First-principles data

rev-vdW-DF2 run on reaction IrCp(CO)2* → Ir(cyclo[CCHCHCHCH])(CO)2* + H* on Ir(111) precovered with 7.4 O per nm², lateral cell area: 1.61 nm² (remark: the barrier may be far too high, as the path may not begin at the reactant's lowest pose) finished: C–H distance in the transition state, breaking bond = 1.60 Å, magnitude of the imaginary frequency at the transition state in the rigid-slab approximation = 698 cm⁻¹, Q_ads^TS (Bader, net) = -0.05 e, zero-point energy correction to the forward activation energy = -0.23 eV
rev-vdW-DF2 run on reaction Ru(C2H5)Cp(CO)2* → Ru(cyclo[CCHCHCHCH])(C2H5)(CO)2* + H* on Ru(10-15) precovered with 8.9 O per nm², lateral cell area: 1.69 nm² (remark: the layer has a lower arrangement that the search missed; the layer rearranges into a higher form than its reference, and a lower one may exist; the search may have missed a lower arrangement of the layer) finished: C–H distance in the transition state, breaking bond = 1.56 Å, magnitude of the imaginary frequency at the transition state in the rigid-slab approximation = 909 cm⁻¹, Q_ads^TS (Bader, net) = -0.07 e, zero-point energy correction to the forward activation energy = -0.20 eV
rev-vdW-DF2 run on c-[CCHCHCHCH]* + O* → c-[CCCHCHCH]* + OH* on Rh(100) finished: C–H distance in the transition state, breaking bond = 1.37 Å, H-O separation at the saddle point for the nascent bond = 1.37 Å, magnitude of the imaginary frequency at the transition state in the rigid-slab approximation = 1575 cm⁻¹, Q_ads^TS (Bader, net) = -0.98 e, zero-point energy correction to the forward activation energy = -0.11 eV
rev-vdW-DF2 run on bond-breaking step HCHO* → HCO* + hydrogen adatom on molybdenum (110) with a preadsorbed N(CH₃)₂ density of 4.5 nm⁻², lateral cell area: 1.12 nm² (remark: the layer rearranges into a higher form than its reference, and a lower one may exist) finished: C–H distance in the transition state, breaking bond = 1.54 Å, magnitude of the imaginary frequency at the transition state in the rigid-slab approximation = 1025 cm⁻¹, Q_ads^TS (Bader, net) = -1.12 e, zero-point energy correction to the forward activation energy = -0.15 eV